| Crystal | Symmetry | Method | Result |
|---|---|---|---|
| half-Heusler IrHfSb | - | r2SCAN | shear modulus 78.5 GPa; Young's modulus 204 GPa; Poisson ratio 0.30; density 13.1 g/cm³; hydrostatic bulk modulus 169 GPa; universal anisotropy index 0.03 |
| MgNiGa$_6$ intermetallic | R$\bar{3}$m, No. 166 | r2SCAN | mean Bader basin volume (Mg) 6.4 Å³; mean Bader basin volume (Ni) 15.7 Å³; mean Bader basin volume (Ga) 20.0 Å³ |
| La2IrGa10 | I4/mmm | r2SCAN | absorption of a small sphere in water (400 to 700 nm) 12 μm²/μm³; absorption of a small sphere in water (700 to 1350 nm) 4.4 μm²/μm³ |
| PbBaBr$_2$F$_2$ | P4mm, No. 99 | r2SCAN | field gradient Vzz (Ba) 2.04 ×10²¹ V/m²; field gradient's asymmetry (Ba) 0.00; quadrupole coupling size (Ba) 11.6 MHz; highest NQR line (Ba) 5.81 MHz; field gradient Vzz (Pb) 6.09 ×10²¹ V/m²; field gradient's asymmetry (Pb) 0.00 |